Calculated properties

## clean GaN(10-10), Cl atom (in Cl2HSi; bonded to Si, and to Ga of the surface) of reacted SiHCl3 (split into Cl2HSi (on Ga and N) and Cl (on Ga)), coverage 1.01 per nm²
r2SCAN ΔSCF on r2SCAN+rVV10 geometries results
remark: not checked against measurements; other products may be lower
Cl 2p3/2 binding energy shift relative to Cl bonded to Si in gas-phase SiHCl3: -1.30 eV
initial-state contribution to the Cl 2p3/2 core-level shift relative to Cl bonded to Si in gas-phase SiHCl3: 0.53 eV
Cl 2p3/2 core-level shift minus its initial-state part, relative to Cl bonded to Si in gas-phase SiHCl3: -1.83 eV

## Ge(100)-(2×1), with one H on each dimer atom, Cl atom (in Cl3Si; bonded to Si; one of 3 alike) of the adsorbed product of the step Ge-H* + SiCl4 → Ge-SiCl3* + HCl, coverage 0.78 per nm²
r2SCAN ΔSCF on r2SCAN+rVV10 geometries results
remark: not checked against measurements; the product may have lower forms
Cl 2p3/2 binding energy shift relative to Cl bonded to Si in gas-phase SiCl4: -2.37 eV
initial-state contribution to the Cl 2p3/2 core-level shift relative to Cl bonded to Si in gas-phase SiCl4: -0.46 eV
Cl 2p3/2 core-level shift minus its initial-state part, relative to Cl bonded to Si in gas-phase SiCl4: -1.91 eV

## (NH2 + H)/Si(100)-(2×1) (one pair per dimer, all NH2 on one side of the row), Cl atom (bonded to Si; Cl-Si 2.13 Å) of intact adsorbed SiCl4, coverage 0.85 per nm²
r2SCAN ΔSCF on r2SCAN+rVV10 geometries results
remark: not checked against measurements
Cl 2p3/2 binding energy shift relative to Cl bonded to Si in gas-phase SiCl4: -3.56 eV
initial-state contribution to the Cl 2p3/2 core-level shift relative to Cl bonded to Si in gas-phase SiCl4: -2.14 eV
Cl 2p3/2 core-level shift minus its initial-state part, relative to Cl bonded to Si in gas-phase SiCl4: -1.42 eV

## AlN(0001), with three F for every four top Al atoms, Cl atom (bonded to B, and to Al of the surface; one of 2 alike) of intact adsorbed BCl3, coverage 1.00 per nm²
HSE06 ΔSCF on r2SCAN+rVV10 geometries results
remark: not checked against measurements; the slab has an unscreened polarization field; a bond of the surface opens
Cl 2p3/2 binding energy shift relative to Cl bonded to B in gas-phase BCl3: -0.26 eV

## clean MgO(100), Cl atom (bonded to Mg of the surface) of the adsorbed product of the step TiCl4 → TiCl3* + Cl*, coverage 0.71 per nm²
PBEsol ΔSCF on r2SCAN+rVV10 geometries results
remark: not checked against measurements; the product may have lower forms
Cl 2p3/2 binding energy shift relative to Cl bonded to Ti in gas-phase TiCl4: -5.04 eV

## bare Si0.5Ge0.5(100), with buckled dimers (p(2×2)), Cl atom (bonded to Hf; one of 2 alike) of intact adsorbed HfCl4, coverage 0.82 per nm²
PBEsol ΔSCF on r2SCAN+rVV10 geometries results
remark: not checked against measurements; one random arrangement of the alloy; less sure, as electrons probably drifted into a level that the hole pulls down
Cl 2p3/2 binding energy shift relative to Cl bonded to Hf in gas-phase HfCl4: -2.41 eV

## pristine copper (100) substrate, Cl atom (bonded to B, and to 2 Cu of the surface) of intact adsorbed BCl3, coverage 0.99 per nm²
r2SCAN ΔSCF on r2SCAN+rVV10 geometries results
remark: not checked against measurements
Cl 2p3/2 binding energy shift relative to Cl bonded to B in gas-phase BCl3 (work function of the adsorbate-free surface added): -2.80 eV
Cl 2p3/2 BE shift, initial-state part (adsorbate-free surface WF added, reference: Cl bonded to B in gas-phase BCl3): 0.34 eV
Cl 2p3/2 BE shift due to final-state effects, referenced to Cl bound to B in BCl3 vapor (WF of the adsorbate-free surface added to the BE): -3.14 eV

## amorphous Al2O3 with 7.2 OH groups/nm², Cl atom (bonded to Ta; accepting an H bond from O; one of 4 alike) of intact adsorbed TaCl5, coverage 0.90 per nm²
HSE06 ΔSCF on r2SCAN+rVV10 geometries results
remark: not checked against measurements; one small patch, and a learned potential made the glass; the surface is metastable, as it has a lower form; a bond of the surface opens
Cl 2p3/2 CLS relative to gas-phase TaCl5 (Cl bonded to Ta, averaged over 5 atoms): -2.73 eV

## pristine cobalt (0001) substrate, Cl atom (bonded to Mo, and to 2 Co of the surface; one of 2 alike) of intact adsorbed MoOCl4, coverage 1.19 per nm²
r2SCAN ΔSCF on r2SCAN+rVV10 geometries results
remark: not checked against measurements; at best metastable, as a reacted form is lower
Cl 2p3/2 binding energy shift relative to Cl bonded to Mo in gas-phase MoOCl4 (work function of the adsorbate-free surface added): -1.98 eV
Cl 2p3/2 BE shift, initial-state part (adsorbate-free surface WF added, reference: Cl bonded to Mo in gas-phase MoOCl4): 0.46 eV
Cl 2p3/2 BE shift due to final-state effects, referenced to Cl bound to Mo in MoOCl4 vapor (WF of the adsorbate-free surface added to the BE): -2.44 eV

## clean bixbyite In2O3(111) surface, Cl atom (bonded to 2 In of the surface) of reacted TaCl5 (split into Cl4Ta (on In and O) and Cl (on In)), coverage 0.56 per nm²
r2SCAN ΔSCF on r2SCAN+rVV10 geometries results
remark: not checked against measurements; other products may be lower
Cl 2p3/2 CLS relative to gas-phase TaCl5 (Cl bonded to Ta, averaged over 5 atoms): -2.57 eV
initial-state Cl 2p3/2 core-level shift vs. Cl bonded to Ta in gas-phase TaCl5, averaged over 5 such atoms: -1.33 eV
screening contribution to the Cl 2p3/2 CLS with respect to Cl bonded to Ta in TaCl5(g), averaged over 5 such reference atoms: -1.24 eV

## ZnO(0001) (wurtzite, hydroxylated, 5.6 bridging OH/nm²), Cl atom (bonded to Zn of the surface; accepting an H bond from O) of reacted SiHCl3 (split into Cl2HSi (on O) and Cl (on Zn)), coverage 0.92 per nm²
r2SCAN ΔSCF on r2SCAN+rVV10 geometries results
remark: not checked against measurements; the slab has an unscreened polarization field; other products may be lower
Cl 2p3/2 binding energy shift relative to Cl bonded to Si in gas-phase SiHCl3: -5.32 eV
initial-state contribution to the Cl 2p3/2 core-level shift relative to Cl bonded to Si in gas-phase SiHCl3: -3.59 eV
Cl 2p3/2 core-level shift minus its initial-state part, relative to Cl bonded to Si in gas-phase SiHCl3: -1.73 eV

## pristine iridium (111) substrate, Cl atom (in Cl4Ta; bonded to Ta, and to Ir of the surface; one of 3 alike) of the adsorbed product of the step TaCl5 → TaCl4* + Cl*, coverage 0.98 per nm²
r2SCAN ΔSCF on r2SCAN+rVV10 geometries results
remark: not checked against measurements; the product may have lower forms
ΔEB(Cl 2p3/2) + Φ(adsorbate-free surface), relative to the average over 5 Cl bonded to Ta in gaseous TaCl5: -1.73 eV
initial-state part of the Cl 2p3/2 shift (relative to Cl bonded to Ta in gaseous TaCl5, a mean over 5 such atoms, after adding the adsorbate-free surface's work function): 0.74 eV
final-state (screening) part of the Cl 2p3/2 shift (relative to Cl bonded to Ta in gaseous TaCl5, a mean over 5 such atoms, after adding the adsorbate-free surface's work function): -2.47 eV